DFT results

PBEsol run on MgCdS2 [I-42d, no. 122] finished: highest zone-centre vibration of the computed cell = 349.3 cm⁻¹